DFT results

[HSE06+D3(BJ)] VMo3Se6Te2 (P3m1): maximum local spin moment = 1.263 Bohr magnetons